We ran r2SCAN+rVV10 on a 6-atom Re cluster on W(110) (lowest heaped or upright form) and found that its shortest Re-Re distance within the cluster is 2.45 Å, its shortest distance to a surface W atom is 2.40 Å, its net Bader charge on the cluster is -1.58 e, its net Hirshfeld spin moment on the cluster is 0.0 μB and its adhesion energy against the free cluster frozen in this shape (positive if bound) is 23.47 eV.
When a 5-atom Re cluster on monolayer WSe2 (lowest heaped or upright form) is calculated with r2SCAN+rVV10, the shortest Re-Re distance within the cluster is 2.27 Å, the shortest distance to a surface Se atom is 2.41 Å, the net Bader charge on the cluster is 0.61 e, the net Hirshfeld spin moment on the cluster is 0.7 μB and the adhesion energy against the free cluster frozen in this shape (positive if bound) is 4.05 eV.
When a cluster of 3 Re atoms on graphene (lowest-energy flat-lying configuration) is calculated with r2SCAN+rVV10 (remark: the flat form isn't level), the shortest Re-Re distance within the cluster is 2.21 Å, the shortest distance to a surface C atom is 2.17 Å, the net Bader charge on the cluster is 0.93 e, the net Hirshfeld spin moment on the cluster is 1.6 μB and the adhesion energy against the free cluster frozen in this shape (positive if bound) is 1.85 eV.